tetragonal Ba2Au3Sn4Bi (space group P-4m2), neutral Ba_i defect, cell size N_atoms = 30 | HISS | density of states N(E) averaged over approximately E_F ± 0.4 eV 0.314 states/eV per atom
trigonal Sc9Al3O2 (space group P-3m1) | MGGAC | density of states N(E) averaged over approximately E_F ± 0.4 eV 0.825 states/eV per atom
triclinic Pt2Pd8Bi (space group P-1), neutral V_Pd defect (site 3 of 4), cell size N_atoms = 33 | DFT-HSE06 | density of states N(E) averaged over approximately E_F ± 0.4 eV 0.812 states/eV per atom
HfFeNiSi2 (space group I-4m2) | DFT-r2SCAN | density of states N(E) averaged over approximately E_F ± 0.4 eV 0.513 states/eV per atom